Within r2SCAN, strontium zirconate (Imma) is found to have a theoretical lowest direct bandgap of 4.270 eV.
Within HSE06, HfBi2MgO6 (R3) is found to have a theoretical lowest direct bandgap of 4.453 eV.